Calculated properties

Within PET-MAD corrected by r²SCAN, by classical dynamics, K3Lu2Cu3S6 [#12] (element: Cu, temperature: 600, vacancies: 0) is found to have a logarithm of the copper tracer diffusion coefficient D* (or its upper limit) in the pristine crystal at 600 K of -5.32 log₁₀ of cm²/s, a log10 partial ionic conductivity of copper at 600 K with no defects introduced (DFT-corrected force-field MD, value or upper bound) of -0.42 S/cm and an Arrhenius activation energy of copper diffusivity in the pristine bulk crystal from MD simulations using a DFT-corrected machine-learning potential of 0.17 eV.
AgCu2PS4 [Pmn21] was studied in PET-MAD corrected by r²SCAN, by classical dynamics (remark: an upper limit), where its logarithm of the copper tracer diffusion coefficient D* (or its upper limit) in the pristine crystal at 600 K equals -8.29 log₁₀ of cm²/s and its log10 partial ionic conductivity of copper at 600 K with no defects introduced (DFT-corrected force-field MD, value or upper bound) equals -3.68 S/cm.